GeBi2Sb2Te7 (P-3m1) (+0.5% biaxial strain in the (0001) plane) was studied in rev-vdW-DF2, where its lattice constant a equals 4.369 Å, its lattice constant c equals 23.64 Å, its density equals 6.916 g/cm³, its mean distance to the nearest neighbour equals 3.060 Å, its shortest distance from Te to its first shell of neighbours equals 3.016 Å and its longest distance from Te to its first shell of neighbours equals 3.270 Å.

Within r2SCAN, YNbCoAu (Amm2) (+1.5% uniaxial strain along [001]) is found to have a lattice constant a of 3.950 Å, a lattice constant b of 3.376 Å, a lattice constant c of 11.32 Å, a density of 9.627 g/cm³, a mean distance to the nearest neighbour of 2.652 Å and a shortest distance from Y to its first shell of neighbours of 2.639 Å.

Within PBE, Al12Sb3PAs8 (Cm) is found to have a lattice constant a of 13.68 Å, a lattice constant b of 12.39 Å, a lattice constant c of 7.139 Å, a density of 3.677 g/cm³, a mean distance to the nearest neighbour of 2.488 Å and a β of the conventional cell of 100.1 °.

the iron iridium phosphide FeIrP (Amm2) ((001) plane strained biaxially by -2%) was studied in PBE, where its lattice constant a equals 3.593 Å, its lattice constant b equals 10.31 Å, its lattice constant c equals 6.147 Å, its density equals 12.21 g/cm³, its mean distance to the nearest neighbour equals 2.250 Å and its shortest distance from Ir to its first shell of neighbours equals 2.257 Å.

Sn2VS3Se3 (P3m1) was studied in PBE+D3(BJ), where its lattice constant a equals 3.618 Å, its lattice constant c equals 17.46 Å, its density equals 5.213 g/cm³, its mean distance to the nearest neighbour equals 2.572 Å, its shortest distance from S to its first shell of neighbours equals 2.569 Å and its longest distance from S to its first shell of neighbours equals 2.573 Å.

Within PBEsol, B3PAsSb (P3m1) is found to have a lattice constant a of 3.430 Å, a lattice constant c of 8.437 Å, a density of 5.023 g/cm³ and a mean distance to the nearest neighbour of 2.043 Å.

the niobium vanadium carbide NbVC (P3m1) was studied in PBEsol, where its lattice constant a equals 2.999 Å, its lattice constant c equals 4.718 Å, its density equals 7.043 g/cm³, its mean distance to the nearest neighbour equals 2.076 Å, its shortest distance from C to its first shell of neighbours equals 2.031 Å and its longest distance from C to its first shell of neighbours equals 2.167 Å.

ordered InAs0.5Sb0.5 (P3m1) ((0001) plane strained biaxially by +3%) was studied in PBE, where its lattice constant a equals 4.661 Å, its lattice constant c equals 7.342 Å, its density equals 5.125 g/cm³, its mean distance to the nearest neighbour equals 2.765 Å, its shortest distance from In to its first shell of neighbours equals 2.697 Å and its longest distance from In to its first shell of neighbours equals 2.887 Å.

Within PBE, ordered AgCl0.5Br0.5 (Imma) ((001) plane strained biaxially by +3.6%) is found to have a lattice constant a of 8.396 Å, a lattice constant b of 11.88 Å, a lattice constant c of 7.714 Å, a density of 5.715 g/cm³, a mean distance to the nearest neighbour of 2.839 Å and a shortest distance from Ag to its first shell of neighbours of 2.805 Å.

the scandium indium gallium oxide ScIn2GaO6 (P-6m2) (pressurized to 8 GPa) was studied in PBE, where its lattice constant a equals 3.381 Å, its lattice constant c equals 12.19 Å, its density equals 6.058 g/cm³, its mean distance to the nearest neighbour equals 2.027 Å, its shortest distance from In to its first shell of neighbours equals 2.198 Å and its longest distance from In to its first shell of neighbours equals 2.215 Å.

HfZr3O8 (P-42m) (+2% biaxial strain in the (001) plane) was studied in PBEsol, where its lattice constant a equals 5.162 Å, its lattice constant c equals 5.122 Å, its density equals 7.059 g/cm³, its mean distance to the nearest neighbour equals 2.082 Å, its shortest distance from Zr to its first shell of neighbours equals 2.095 Å and its strain normal to the (001) plane equals -0.823 %.

Within PBEsol, the hafnium tungsten silicide Hf4WSi5 (R-3m) (pressurized to 12 GPa) is found to have a lattice constant a of 3.612 Å, a lattice constant c of 44.17 Å, a density of 10.37 g/cm³, a mean distance to the nearest neighbour of 2.539 Å, a shortest distance from W to its first shell of neighbours of 2.444 Å and a longest distance from W to its first shell of neighbours of 2.444 Å.

Within PBEsol, Pb2SeSO6 (Pm) ((010) plane strained biaxially by -2%) is found to have a lattice constant a of 4.411 Å, a lattice constant b of 5.486 Å, a lattice constant c of 6.311 Å, a density of 7.045 g/cm³, a mean distance to the nearest neighbour of 1.811 Å and a shortest distance from Pb to its first shell of neighbours of 2.534 Å.

Bi3SbTe6 (R3m) ((0001) plane strained biaxially by -0.8%) was studied in PBE+D3(BJ), where its lattice constant a equals 4.324 Å, its lattice constant c equals 60.83 Å, its density equals 7.660 g/cm³, its mean distance to the nearest neighbour equals 3.077 Å, its shortest distance from Te to its first shell of neighbours equals 3.011 Å and its longest distance from Te to its first shell of neighbours equals 3.233 Å.

Within PBE+D3(BJ), Sn2TiS3Se3 (P3m1) (ε_[1-100] = -0.8%, uniaxial) is found to have a lattice constant a of 3.641 Å, a lattice constant c of 17.61 Å, a density of 5.057 g/cm³ and a mean transverse strain of 0.213 %.

Within PBE, Sn2GeSiO8 (Cmm2) ((010) plane strained biaxially by -1.5%) is found to have a lattice constant a of 6.388 Å, a lattice constant b of 6.537 Å, a lattice constant c of 5.969 Å, a density of 6.211 g/cm³, a mean distance to the nearest neighbour of 1.876 Å and a shortest distance from Ge to its first shell of neighbours of 1.901 Å.

ordered In0.75Ga0.25Sb (P-43m) was studied in PBE, where its lattice constant a equals 6.531 Å, its density equals 5.372 g/cm³ and its mean distance to the nearest neighbour equals 2.779 Å.

Within PBEsol, FePtNi6 (Cmcm) (+0.75% biaxial strain in the (010) plane) is found to have a lattice constant a of 7.157 Å, a lattice constant b of 9.968 Å, a lattice constant c of 5.058 Å, a density of 11.10 g/cm³, a mean distance to the nearest neighbour of 2.469 Å and a shortest distance from Fe to its first shell of neighbours of 2.438 Å.

Fe2RhNi (P4/mmm) (-0.75% uniaxial strain along [001]) was studied in PBE, where its lattice constant a equals 3.029 Å, its lattice constant c equals 10.92 Å, its density equals 9.060 g/cm³, its mean distance to the nearest neighbour equals 2.522 Å, its shortest distance from Fe to its first shell of neighbours equals 2.471 Å and its longest distance from Fe to its first shell of neighbours equals 2.607 Å.

the titanium niobium vanadium nitride TiNb4VN6 (Pmm2) was studied in r2SCAN, where its lattice constant a equals 3.051 Å, its lattice constant b equals 4.347 Å, its lattice constant c equals 9.270 Å, its density equals 7.490 g/cm³, its mean distance to the nearest neighbour equals 2.138 Å and its shortest distance from V to its first shell of neighbours equals 2.080 Å.

Within PBE, the yttrium nickel aluminum sulfide Y3NiAlS7 (P63) (ISPIN = 1) is found to have a lattice constant a of 9.568 Å, a lattice constant c of 6.119 Å, a density of 3.949 g/cm³ and a mean distance to the nearest neighbour of 2.429 Å.

Within PBEsol, the lithium tin carbide Li2Sn2C3 (R3m) (pressurized to 4 GPa) is found to have a lattice constant a of 3.446 Å, a lattice constant c of 27.21 Å, a density of 5.115 g/cm³, a mean distance to the nearest neighbour of 2.134 Å, a shortest distance from Sn to its first shell of neighbours of 2.100 Å and a longest distance from Sn to its first shell of neighbours of 2.192 Å.

Within PBE, the potassium sodium chloride K2NaCl3 (P-3m1) ((0001) plane strained biaxially by -1.2%) is found to have a lattice constant a of 4.277 Å, a lattice constant c of 10.82 Å, a density of 2.011 g/cm³, a mean distance to the nearest neighbour of 3.025 Å, a shortest distance from K to its first shell of neighbours of 3.129 Å and a longest distance from K to its first shell of neighbours of 3.132 Å.

the zirconium chloride ZrCl3 (P63/mcm) ((11-20) plane strained biaxially by +2%) was studied in PBE+D3(BJ), where its lattice constant a equals 6.414 Å, its lattice constant c equals 6.127 Å, its density equals 3.049 g/cm³, its mean distance to the nearest neighbour equals 2.551 Å, its shortest distance from Cl to its first shell of neighbours equals 2.549 Å and its longest distance from Cl to its first shell of neighbours equals 2.552 Å. Experiment gives unstrained ZrCl3 (phase not stated) a density of 3.05 g/cm³. Experiment gives unstrained ZrCl3 (β-TiCl3 type, P63/mcm) a = 6.38 Å (X-ray diffraction).